DFT results

| Crystal | Space group | System | Functional | Calculated band gap [eV] |
|---|---|---|---|---|
| MgCdPI | P3m1 | -0.5% biaxial strain in the (0001) plane | HSE06 | 1.2 |